| formula | space group | case | theory | remark | result |
|---|---|---|---|---|---|
| YIn2GaAl3N7 | Cm | - | optPBE-vdW | doubtful | hole mass (harmonic mean over directions) 0.724 m_e |
| BaAuGa2 | Cmcm | - | PET-MAD-S 1.6 (machine-learned potential) | - | lowest optical phonon at the zone centre (negative if imaginary) 50.70 cm⁻¹ |
| ZrRhNiIn | F-43m | neutral Zr-site vacancy, 32-atom cell, from the pure elements | r²SCAN | doubtful | defect formation energy 3.38 eV |
| MnCo2Bi3S6 | C2/m | - | PET-OMat-S (machine-learned potential) | - | transverse speed of sound in a polycrystal 1.885 km/s; elastic Debye temperature 230.9 K |
| ScTl2InBr6 | R3 | S substituting for Br (site 2 of 2), 1 in 18 | HSE | - | theoretical widest gap near the Fermi level 1.537 eV; theoretical gap between filled and empty levels 0.977 eV; net spin moment of the cell 1 μB; largest spin moment on one atom 0.251 μB |
| cubic perovskite SrSiO3 | - | Nb substitutional on Si, 25% Nb | GGA-PBEsol | - | net spin moment of the cell 1 μB; largest spin moment on one atom 0.505 μB |
| Rb2LiRhH6 | P-3m1 | neutral Li-site vacancy, 60-atom cell | GGA-PBEsol | - | net spin moment of the cell 1 μB; largest spin moment on one atom 0.163 μB |
| CdSnS2 | P4/mmm | neutral Cd self-interstitial, 32-atom cell | LDA | - | density of states within about 0.4 eV of the Fermi level 0.200 states/eV per atom |
| Ga3BNAs3 (010) surface | Cm | 7.3 Å film | r2SCAN+rVV10 | - | ionization potential 5.26 eV |
| Sr2YS3 (11-20) surface | P-3m1 | 8.1 Å film | HSE | - | density of states within about 0.2 eV of the Fermi level 0.306 states/eV per atom |
| Ba2CN2BrI | Cm | neutral I-site vacancy, 28-atom cell | HSE | - | theoretical widest gap near the Fermi level 3.186 eV; theoretical gap between filled and empty levels 0.831 eV; net spin moment of the cell 1 μB; largest spin moment on one atom 0.025 μB |
| SnGe2SiSe8 | P2 | - | r²SCAN | - | volume 28.9 Å³ per atom |